Calculated properties

At the optB86b-vdW level, Rh3Ni2 (R-3m) (remark: doubtful: it includes the strain energy of another functional's geometry) shows a ΔE_f of 0.1 eV/atom. According to PET-OMAD-S (machine-learned potential), BeCu2TiSe4 (I-42m) has a ΔE_f of -0.6 eV/atom. According to SevenNet-0 (machine-learned potential), ordered Ba1.5Sr0.5SnO3 (#164) has a ΔE_f of -2.3 eV/atom. At the PBEsol level, MgRuAgIn (#111) shows a ΔE_f of -0.1 eV/atom. According to PBEsol, Sc4AsTe4 (#12) has a ΔE_f of -1.3 eV/atom. At the PBEsol level, D019 Mn3Ga (#194) shows a ΔE_f of 0.0 eV/atom. At the PBEsol level, ordered Mg0.25Hg0.25Zn0.5S (#121) shows a ΔE_f of -0.8 eV/atom. According to OFR2, Pb3Sn3S2Se4 (P-3m1) has a ΔE_f of -0.5 eV/atom.